First-principles data

Q: What does DFT (PBEsol) give for ordered Sn₀.₂₅Ge₀.₇₅ (space group P3̄m1) ((0001) biaxial strain, ε = +1.5%)?
A: The strain along the (0001) plane normal is -0.625 %.

Task: estimate the DFT (PBE) result for zinc metasilicate (space group R32) (under uniaxial strain of +3.6% in the [0001] direction, other dimensions fixed).
Answer: average electron effective mass 0.29 m0

Task: estimate the rev-vdW-DF2 result for Ge2As2Te5 (space group P-3m1) (+1% biaxial strain in the (0001) plane).
Answer: volume per atom 27.9 Å³ per atom

Q: What does PBE+D3(BJ) give for Ba₃Si (space group P6₃/mcm)?
A: The calculated energy band gap is 0.00 eV.

Task: estimate the CHGNet 0.3.0 (machine-learned potential) result for Ni4B3 (space group C2/c) (+2% biaxial strain in the (100) plane).
Answer: strain-induced change in total energy 2.180 meV per atom and mean biaxial stress (tension positive) 2.119 GPa

Task: estimate the DFT (LDA) result for Li₂CuSn (space group F4̄3m) (in the Li₂AuSn lattice).
Answer: DOS near EF (about ±0.2 eV) 0.282 states/eV per atom and ⟨vF⟩ 9.409 10⁵ m/s

Q: What does DFT (r2SCAN) give for ordered Mg₀.₅Zn₀.₅O (space group Pmc2₁) (+2% [100] uniaxial strain)?
A: The low-frequency dielectric constant is 7.1.

Q: What does SCAN give for Ba₂ScTaO₆ (space group Pmm2) (remark: doubtful: it includes the strain energy of another functional's geometry)?
A: The enthalpy of formation is -3.49 eV atom⁻¹.

Task: estimate the DFT (PBE) result for ordered Ba₀.₇₅Sr₀.₂₅O (space group Pm3̄m) (shear strain of +2.25% between the [110] and [001] directions).
Answer: strain-induced change in total energy 1.297 meV per atom and tangential stress 0.885 GPa

Task: estimate the DFT (r2SCAN) result for Hf₂ZrSiO₈ (space group C222).
Answer: enthalpy of formation -3.50 eV atom⁻¹

Task: estimate the HSE03 result for In₂AlAs₃ (space group P3m1) (under uniaxial strain of -3% in the [11̄00] direction, other dimensions fixed).
Answer: calculated energy band gap 0.91 eV

Q: What does SevenNet-0 (machine-learned potential) give for MgZnGe2O6 (space group R3)?
A: The volume per atom is 10.2 Å³ per atom.

Task: estimate the DFT (PBEsol) result for lanthanum arsenide (space group F4̄3m).
Answer: density 4.678 g/cm^3, nearest-neighbor distance averaged over all atoms 2.910 Å, a-axis lattice constant 6.721 Å and shortest interatomic distance involving La 2.910 Å

Q: What does MACE-MPA-0 (machine-learned potential) give for ZrTa2TiSi4 (space group Pmm2) (+1.5% uniaxial strain along [010])?
A: The strain-induced change in total energy is 1.431 meV per atom and the uniaxial stress (+ tensile, − compressive) is 1.952 GPa.

Task: estimate the PBE+U result for Ag₂TlVF₇ (space group Imma).
Answer: a-axis lattice constant 7.633 Å, unit-cell parameter b 11.82 Å and unit-cell edge length c 8.347 Å

Q: What does BLYP give for Si7C3 (space group R3m)?
A: The elastic tensor component C33 is 298.3 GPa, the elastic tensor component C44 is 70.00 GPa, the Poisson's ratio (Voigt–Reuss–Hill average) is 0.214, the hardness (Vickers, empirical estimate) is 10.99 GPa, the polycrystalline longitudinal sound velocity is 8.739 km s⁻¹ and the vt (polycrystal) is 5.274 km s⁻¹.

Q: What does DFT (LDA) give for an atomically thin sheet of FeCuO₄?
A: The DOS near EF (about ±0.2 eV) is 0.448 states/eV per atom, the electron spin polarization in an energy window around EF is 12.24 % and the largest single-site spin moment (m_max) is 1.930 Bohr magnetons.

Q: What does GFN1-xTB (tight binding) give for ordered Sn₀.₆₂₅Ge₀.₃₇₅ (space group P4̄3m) ((001) biaxial strain, ε = -2.4%)?
A: The strain-induced change in total energy is 7.415 meV per atom and the mean biaxial stress (tension positive) is -1.672 GPa.

Q: What does DFT (PBEsol) give for ordered Ga₀.₁₂₅Al₀.₈₇₅P (space group Pm)?
A: The low-frequency dielectric constant is 10.9.

Task: estimate the DFT (PBEsol) result for hexagonal tungsten carbide.
Answer: B0 410 GPa
Experimentally, it has a bulk modulus of 384 GPa (WC-type (Bh), given as compressive modulus).

Q: What does rVV10 give for WSnSe₄ (space group P3m1)?
A: The DOS near EF (about ±0.2 eV) is 0.326 states/eV per atom.

Task: estimate the PBE+D3(BJ) result for ordered W₀.₅Mo₀.₅OS (space group P6̄m2) ((0001) biaxial strain, ε = -1%).
Answer: calculated energy band gap 0.00 eV

Task: estimate the DFT (PBEsol) result for GeSi2O6 (space group C222) (remark: doubtful: it includes the strain energy of another functional's geometry).
Answer: enthalpy of formation -2.34 eV atom⁻¹

Q: What does MACE-MPA-0 (machine-learned potential) give for SiCu3 (space group Pm-3m) (on the lattice of PtCu3) (remark: without LO-TO splitting)?
A: The highest-frequency Γ mode without LO–TO splitting is 206 1/cm.

Q: What does DFT (LDA) give for NaMgSb (space group P4/nmm)?
A: The arithmetic mean of the Voigt and Reuss shear moduli is 17.13 GPa, the VRH-averaged elastic modulus E is 43.49 GPa, the elastic tensor component C11 is 70.38 GPa, the elastic tensor component C12 is 7.76 GPa and the elastic tensor component C13 is 17.03 GPa.

Task: estimate the PET-OMat-S (machine-learned potential) result for ordered Hf₀.₅Zr₀.₅SiO₄ (space group C222).
Answer: volume per atom 11.6 Å³ per atom

Q: What does DFT (PBE) give for ordered InP₀.₂As₀.₄Sb₀.₄ (space group R3m) (at p = 2 GPa)?
A: The a-axis lattice constant is 4.405 Å, the unit-cell edge length c is 54.11 Å, the density is 5.471 g/cm^3, the nearest-neighbor distance averaged over all atoms is 2.667 Å, the distance from indium to the closest atom in its first coordination shell is 2.548 Å and the maximum distance from In to its first-shell neighbors is 2.827 Å.

Task: estimate the SevenNet-l3i5 (machine-learned potential) result for TaWMo₂Si₈ (space group Cmm2).
Answer: volume per atom 13.9 Å³ per atom

Q: What does PET-OMat-S (machine-learned potential) give for CuAl₃ (space group Cmmm)?
A: The enthalpy of formation is -0.05 eV atom⁻¹.

Task: estimate the DFT (PBEsol) result for ordered ScGa₀.₅Al₀.₅O₃ (space group Cm).
Answer: distance from oxygen to the closest atom in its first coordination shell 1.786 Å and maximum distance from O to its first-shell neighbors 2.269 Å

Task: estimate the SevenNet-l3i5 (machine-learned potential) result for Cu2GeO4 (space group I-42m) (remark: doubtful: it relaxed to a cell whose proportions differ from the given one's by over 8%; without LO-TO splitting).
Answer: highest-frequency Γ mode without LO–TO splitting 641 1/cm

Task: estimate the DFT (PBE) result for TaIr₂WO₈ (space group Cmm2).
Answer: calculated energy band gap 0.00 eV